First-principles data

gas-phase reaction AsMe2(NEtMe) → AsMe2 + NEtMe
functional: a collision-limit estimate on CCSD(T)//PBE0-D3(BJ)
remark: not checked against measurements
log₁₀ of the upper-bound high-pressure-limit rate coefficient in s⁻¹ at 200 °C: -6.6
log₁₀ of the upper-bound high-pressure-limit rate coefficient in s⁻¹ at 300 °C: -2.0
log₁₀ of the upper-bound high-pressure-limit rate coefficient in s⁻¹ at 400 °C: 1.2

Ag_5 on Si(100)-(2×1) fully terminated by H at one H per dimer atom, lowest in energy among the heaped or upright isomers
functional: r2SCAN+rVV10
r_min(Ag-Ag) within the cluster: 2.62 angstrom
nearest-neighbor distance to a surface H atom: 1.98 angstrom
net Bader charge of the cluster: 0.10 e
Hirshfeld net spin population N↑ − N↓ of the cluster: 0.2 Bohr magnetons
E_adh, frozen free-cluster reference (positive = bound): 3.02 eV

Al,Nb:HfO2, orthorhombic Pbcn, 12.5% Al + 12.5% Nb on cation sites, fully relaxed Hf24Al4Nb4O64 supercell, one special quasi-random structure
functional: r2SCAN
remark: not checked against measurements
calculated electronic band gap (counting any defect levels): 3.72 eV

gaseous YCl3(NHMe2), name: trichloro(dimethylamine)yttrium
functional: r2SCAN-D4//ωB97X-D3(BJ)
remark: not checked against measurements
ionization energy without geometry relaxation: 9.96 eV
ionization energy (adiabatic, cation in loosely held pieces): 8.97 eV
electron affinity E(optimized neutral) − E(optimized anion): 0.53 eV
vertical electron detachment energy of the anion: 1.34 eV

amorphous Si3N4 surface with 4.3 NH2 nm⁻² and 4.3 NH nm⁻², reaction [C5HF6O2]* + HfCl4 → Cl* + [C5HF6O2]HfCl3 at a full inhibitor layer of hexafluoroacetylacetone (enol) (bound by Hhfac + NH2* → C5HO2F6* + NH3; 1.7 per nm²), less one molecule per cell,, A = 1.16 nm² per cell
functional: HSE06-D3(BJ)//r2SCAN+rVV10
remark: not checked against measurements; its edge-sharing tetrahedra may be unusually reactive; one patch of a glass that a learned potential made; other bonds change too; the slab has a lower form
reaction energy with the products still adsorbed, referenced to the separated reactants: -1.42 eV
reaction energy to the fully separated products, referenced to the separated reactants: -0.07 eV

bare α-Al2O3(0001), surface Al atom (bonded to 3 O, and to N of the adsorbate; 0.3 Å above the adsorbate-free surface's top heavy atom) beside intact adsorbed NMe3, coverage 0.73 per nm²
functional: r2SCAN+rVV10
bond length d(Al-O): 1.72 angstrom
surface–adsorbate Al–N bond length: 1.97 angstrom

an adlayer of CO on Si-terminated Mo3Si(110), 1.35 nm² cell
functional: r2SCAN+rVV10//rev-vdW-DF2
remark: not checked against measurements
mean adsorption energy per adsorbate at 0.7 per nm² (negative values mean binding): -1.72 eV
mean adsorption energy per adsorbate at 3.0 per nm² (negative values mean binding): -1.74 eV
mean adsorption energy per adsorbate at 5.9 per nm² (negative values mean binding): -1.71 eV
mean adsorption energy per adsorbate at 11.8 per nm² (negative values mean binding): -1.21 eV

antipolar orthorhombic (Pbca) HfO2 co-doped with 3.12 cat.% Lu and 3.12 cat.% Nb, fully relaxed Hf30LuNbO64 supercell, one special quasi-random structure
functional: r2SCAN+rVV10
mean Bader charge on Lu atoms: 2.22 e
mean Bader charge on Hf atoms: 2.73 e
mean Bader charge on Nb atoms: 2.88 e
mean Bader charge on O atoms: -1.36 e

CH3NH2(ads) on RuAl(100) with Al termination
functional: r2SCAN+rVV10//rev-vdW-DF2
remark: the same calculation in rev-vdW-DF2 missed its lab check on binding energies; the program warned about an electronic state
ΔG_ads (harmonic approximation, 200 °C, 10 Pa): 0.05 eV
ΔG_ads (harmonic approximation, 300 °C, 10 Pa): 0.29 eV
ΔG_ads (harmonic approximation, 400 °C, 10 Pa): 0.53 eV

gaseous TiF4(py), py: pyridine
functional: PBE0-D3(BJ)
d_min(Ti-F), central atom to ligand: 1.760 angstrom
max. Ti-F bond length (central atom to ligand): 1.770 angstrom
R(Ti-N), central atom-ligand: 2.305 angstrom
intrinsic atomic orbital charge on the central Ti: 1.76 e
net Bader charge on the Ti center: 2.49 e

wurtzite AlN(0001) film sandwiched between two Cr(110) electrodes under short-circuit boundary conditions, monodomain ferroelectric 8 cation layers thick, bcc Cr strained to be commensurate with it, sharp interfaces
functional: spin-polarized r2SCAN+rVV10 on geometries relaxed without spin
remark: the same calculation in HSE06 missed its lab check
electron Schottky barrier height with polarization pointing away from the interface: 2.12 eV
EC − EF at the interface that the polarisation points towards: 3.01 eV
hole injection barrier at the electrode from which the polarization points away: 2.83 eV
depth of the valence-band maximum below the electrode Fermi level (P toward the interface): 1.94 eV

solid Ga(PMe3)ClH2, crystal of discrete molecules, P21, 2 f.u. per primitive cell
functional: rev-vdW-DF2
remark: this method missed its lab check on differences between like compounds; this functional's sublimation energies depend on the pseudopotentials
energy of sublimation in the static-lattice approximation: 93.7 kJ/mol
enthalpy of sublimation at 298 K: 88.7 kJ/mol
negative of the intermolecular contribution to the lattice energy (−U_inter): 109.1 kJ/mol
conformational energy change from the in-crystal to the relaxed gas-phase geometry: -15.4 kJ/mol